Calculated properties

At the r2SCAN level, Ca3Ag8 [Im-3m] shows a 4d orbital population per Ag atom (occupied states) of 9.9 and an occupied Ag 4d band centre relative to E$_{F}$ of -5.00 eV. According to r2SCAN+U+rVV10, monoclinic PbMgMn$_{2}$Cl$_{8}$ [#10] has a NN Mg–Cl separation of 2.48 Å, a NN Mn–Cl separation of 2.54 Å and a NN Pb–Cl separation of 2.83 Å. According to r2SCAN, BaPdGeSi2 [#107] has a σ$_{abs}$/V for a small spherical nanoparticle in water at λ = 400–700 nm of 14 μm²/μm³ and a σ$_{abs}$/V for a small spherical nanoparticle in water at λ = 700–1350 nm of 6.2 μm²/μm³. According to r2SCAN, Bi4Ti3O12 [Aea2] has a NN Ti–O separation of 1.77 Å and a NN Bi–O separation of 2.17 Å. At the r2SCAN level, orthorhombic Ca$_{3}$GaAl [#63] shows a σ$_{abs}$/V for a small spherical nanoparticle in water at λ = 400–700 nm of 31 μm²/μm³ and a σ$_{abs}$/V for a small spherical nanoparticle in water at λ = 700–1350 nm of 6.5 μm²/μm³. At the r2SCAN level, rhombohedral Ba$_{2}$Pt$_{6}$GaSi [#166] shows an imaginary part of the interband dielectric function at 3 eV of 12 and an imaginary part of the interband dielectric function at 5 eV of 5.3. At the r2SCAN+rVV10 level, Tc(SO4)2 [C2/c] shows a ΔE$_{f}$ of -1.35 eV/atom. At the r2SCAN level, orthorhombic Y$_{2}$Ni$_{9}$Ga [#65] shows an yttrium 4d density of states at the Fermi energy per eV per yttrium atom of 0.34, a nickel 3d density of states at the Fermi energy per eV per nickel atom of 0.74, a gallium 4s density of states at the Fermi energy per eV per gallium atom of 0.038 and a gallium 4p density of states at the Fermi energy per eV per gallium atom of 0.31. At the r2SCAN+rVV10 level, trigonal ordered Mg$_{0.5}$Cd$_{0.5}$Te [#156] shows an incompressibility of 40 GPa. According to r2SCAN+U shifted to the HSE06 gap, monoclinic Bi$_{3}$Mn$_{2}$O$_{7}$ [#8] has a calculated excess of the optical onset over the energy gap of 0.19 eV, a direct absorption edge (α = 10 μm⁻¹) of 2.01 eV, a direct optical absorption coefficient α at λ = 589 nm of 25 per μm and an ideal solar conversion efficiency of a 0.5 micron thick PV cell without phonon-assisted absorption of 24.2 %. According to r2SCAN, CaLaCu2Ga2 [P-3m1] has a worst-axis ρ$_{0λ}$ of 17.8 ×10⁻¹⁶ Ω m². According to r2SCAN, hexagonal Sr$_{2}$Cu$_{3}$Al$_{6}$ [#189] has a NN Cu–Al separation of 2.44 Å and a NN Sr–Cu separation of 3.24 Å. At the r2SCAN shifted to the HSE06 gap level, orthorhombic LaCe$_{2}$CuN$_{4}$ [#63] shows a calculated excess of the optical onset over the energy gap of 0.04 eV, a direct absorption edge (α = 10 μm⁻¹) of 2.03 eV, a direct optical absorption coefficient α at λ = 589 nm of 12 per μm and an ideal solar conversion efficiency of a 0.5 micron thick PV cell without phonon-assisted absorption of 24.8 %. At the r2SCAN level, tetragonal W$_{2}$FeB$_{2}$ [#127] shows a plasma energy of 4.20 eV, a root-mean-square Fermi velocity of 4.51 ×10⁵ m/s, a bulk resistivity × electron mean free path of 13.3 ×10⁻¹⁶ Ω m², a lowest Drude plasma frequency of 3.94 eV, a maximum plasma frequency of 4.33 eV and a resistivity–mean free path product along the best axis of 12.8 ×10⁻¹⁶ Ω m². At the r2SCAN level, SrGaGe2 [P-3m1] shows an unscreened intraband plasma energy of 2.07 eV, a lowest principal unscreened plasma frequency of 1.43 eV, a lowest plasmon frequency of 13.73 eV, an absorptance averaged over the solar spectrum in the opaque limit of 54 %, a luminous transmittance of a 10 nm thick film of 23 % and a width of the hyperbolic region of 0.00 eV. At the r2SCAN level, orthorhombic Cd$_{2}$UOsO$_{8}$ [#65] shows a formation energy relative to the convex hull of 45 meV per atom, an E$_{coh}$ of 5.08 eV/atom, a ρ$_{calc}$ of 8.07 g/cm^3 and a formation energy per atom including spin-orbit coupling of -1.900 eV/atom. According to r2SCAN, orthorhombic Mg$_{6}$Zn$_{2}$Al [#71] has a plasma energy of 5.56 eV, a root-mean-square Fermi velocity of 8.54 ×10⁵ m/s, a bulk resistivity × electron mean free path of 14.4 ×10⁻¹⁶ Ω m², a lowest Drude plasma frequency of 5.20 eV, a maximum plasma frequency of 5.83 eV and a resistivity–mean free path product along the best axis of 13.0 ×10⁻¹⁶ Ω m². According to r2SCAN+rVV10, triclinic C$_{13}$H$_{11}$NO$_{5}$ [#2] has an electric field gradient V$_{zz}$ at N of 2.42 ×10²¹ V/m², a N quadrupolar asymmetry parameter η$_{Q}$ of 0.39, an absolute value of eQV_zz/h at the nitrogen nucleus of 1.19 MHz and a highest N NQR frequency of 1.01 MHz. At the r2SCAN level, CaHfPt [P4/nmm] shows an imaginary part of the interband dielectric function at 3 eV of 4.6 and an imaginary part of the interband dielectric function at 5 eV of 7.7. At the r2SCAN level, monoclinic Ba$_{2}$Rh$_{2}$Sn$_{2}$N [#12] shows a real dielectric function ε$_{1}$(633 nm) of -0.02 and an optical dielectric constant (imaginary part, 633 nm) of 12. At the r2SCAN level, monoclinic Sr$_{2}$H$_{3}$B$_{5}$O$_{11}$ [#5] shows an electron mass 22° off the [101] direction of 0.53 m₀, an electron effective mass m$_{e}$* along the b direction of 0.57 m₀ and an electron mass 9° off the [10$\bar{1}$] direction of 0.64 m₀. According to r2SCAN, tetragonal Ni$_{4}$CuGa$_{3}$ [#123] has a plasma energy of 5.62 eV, a root-mean-square Fermi velocity of 4.84 ×10⁵ m/s, a bulk resistivity × electron mean free path of 9.27 ×10⁻¹⁶ Ω m², a lowest Drude plasma frequency of 5.16 eV, a maximum plasma frequency of 6.43 eV and a resistivity–mean free path product along the best axis of 8.49 ×10⁻¹⁶ Ω m². According to r2SCAN+rVV10, monoclinic C$_{14}$H$_{9}$N$_{3}$O$_{3}$ [#4] has a hole effective mass along [010] of 9.1 m₀ and a m$_{h}$* (∥ a) of 20 m₀. According to r2SCAN, orthorhombic Bi$_{2}$ReO$_{6}$ [#41] has a 6s orbital population per Bi atom (occupied states) of 1.8, an occupied Bi 6s band centre relative to E$_{F}$ of -9.99 eV, a 6p orbital population per Bi atom (occupied states) of 1.3, an occupied Bi 6p band centre relative to E$_{F}$ of -5.33 eV, a 5d orbital population per Re atom (occupied states) of 4.1 and an occupied Re 5d band centre relative to E$_{F}$ of -6.18 eV.